## monoclinic Mo4Rh8Co3Ru (space group Cm, no. 8)
r²SCAN results
mean distance from the Ru site to its 12 nearest neighbours: 2.682 Å

## monoclinic Fe3RuNi8 (space group C2/m, no. 12)
GGA-PBEsol results
mean distance from the Ru site to its 12 nearest neighbours: 2.503 Å